With GAM, we obtain for MgSc2GeO6 in P-3m1 (-0.8% biaxial strain in the (0001) plane) an energy relative to the unstrained cell of 0.265 meV/atom and a mean in-plane stress, positive in tension of -1.301 GPa.